First-principles data

compound; space group; system; method; remark; result
Sc5CuSe6S2; R3m; -; r²SCAN; -; calculated energy gap 1.18 eV
La2PdGe2; C2/m; (010) surface, 4.4 Å film; vdW-DF3-opt1; -; work function Φ 2.86 eV
MoAlGe; Fmm2, no. 42; -; WC; -; DOS near EF (about ±0.4 eV) 0.615 states/eV per atom
HfMn4P2; P4_2/mnm, no. 136; -; PET-OMat-S (machine-learned potential); without LO-TO splitting; ω_max(Γ) 459 1/cm
SrPdF6; R-3m, no. 166; (11-20) surface plane, 3.6 Å film; HISS; -; ionization potential (IP) 10.97 eV
LaBiO3; Pnma, no. 62; -; r²SCAN; -; formation energy from the elements -2.51 eV atom⁻¹
Nb2CSe2; R-3m; sheet, 3 layers; HSE06+D3(BJ); -; calculated energy gap 0.00 eV
MgAl2Se4; I-42m; As substituting for Se, 1 in 20; HSE; -; substitution energy 2.03 eV
Ge2SbSe3; P21/m; -; rVV10; -; formation energy from the elements -0.15 eV atom⁻¹
RbCo3O6; C2/m, no. 12; (010) surface plane, 4.2 Å film; HSE; -; magnetization M 0.60 Bohr magnetons per atom
Na2AgCl3; Immm; (100) surface, 7.9 Å film; PBEsol+D3(BJ); doubtful: it includes the strain energy of another functional's geometry; specific surface energy 0.60 J m-2
InAlTe3; Cc, no. 9; (010) surface plane, 6.4 Å film; TASK; -; ionization potential (IP) 5.62 eV
CaCuIn; P-62m, no. 189; -; TM; -; DOS near EF (about ±0.2 eV) 0.539 states/eV per atom
Rb2Sb2Al2O7; P-3m1; (10-10) surface, 14.8 Å film; SevenNet-l3i5 (machine-learned potential); -; specific surface energy 1.12 J m-2
CaTa4O11; P6_322, no. 182; O-site P (site 3 of 3), 1 in 22; r2SCAN+D3(BJ); -; "total magnetic moment per cell 1 μ_B; maximum spin magnetic moment on a single atom 0.533 μ_B"
Pb6SeS2Br6; C2/m, no. 12; -; HSE; doubtful: it includes the strain energy of another functional's geometry; formation energy referenced to the R-3m phases of Pb2SeBr2 and Pb2SBr2 1.630 meV/atom